Crystal, Space group, Case, Theory, Remark, Result
BaZrB2O6, R-3c, -, hybrid DFT (HSE06), -, calculated band gap 6.03 eV
SrAg2Se2, P-3m1, -, DFT (r2SCAN), -, shear modulus 18 GPa; Young's modulus 49 GPa
Sc2MnSe2S2, Imma, -, hybrid DFT (HSE06), -, calculated band gap 2.00 eV
Ir2InB2 (iridium indium boride), I4/mmm, -, DFT (r2SCAN), -, formation energy -0.24 eV/atom
TiGeF6, Fm-3m, -, DFT (r2SCAN), -, density 2.83 g/cm³; energy above competing phases 51 meV/atom; cohesive energy 4.76 eV/atom
Rb3Te2S, P-62m, -, r2SCAN+rVV10, -, bulk modulus 16 GPa
Ba2Nb2TeO10, Pbca, -, DFT (r2SCAN), -, formation energy -2.69 eV/atom
ZnRhF6 (zinc rhodium fluoride), R-3, -, hybrid DFT (HSE06), -, calculated band gap 2.19 eV
Ge2Se3, R-3m, -, r2SCAN+rVV10, -, net magnetic moment 0.00 μB/atom
Cs-Au-Sn compound Cs3AuSn4, Pmmn, start: r²SCAN, GW (G₀W₀@r2SCAN), -, calculated band gap 1.26 eV
LiSrP3O9, P-1, -, hybrid DFT (HSE06), -, bulk modulus in HSE06 46 GPa; shear modulus in HSE06 31 GPa; Young's modulus in HSE06 75 GPa
LiCaH (lithium calcium hydride), P4/nmm, -, DFT (r2SCAN), -, density 1.26 g/cm³; energy above competing phases 35 meV/atom; cohesive energy 2.31 eV/atom; states at Fermi level 0.47 per eV per atom
LaTh2Si6 (lanthanum thorium silicide), I41/amd, (001) face, DFT (r2SCAN), -, work function 4.31 eV
LaMn2GeN, Cmcm, (112) surface, DFT (r2SCAN), -, ionization energy 3.68 eV
Ce-Cu-Hg compound Ce2Cu2Hg, Cmmm, -, DFT (r2SCAN), the magnetic order is undecided, net magnetic moment 0.50 μB/atom
Ti6MoCo5, P4/mmm, -, DFT (r2SCAN), -, volume 13.8 Å³/atom